DFT-PBEsol gives N at the Σ11 (113)[1-10] symmetric tilt grain boundary in fcc Rh (1.19 solute atoms per nm²) (remark: the same calculation in r2SCAN missed its lab check) an impurity segregation energy at its preferred segregation site, relative to its preferred site in bulk rhodium (negative if bound) of -0.44 eV.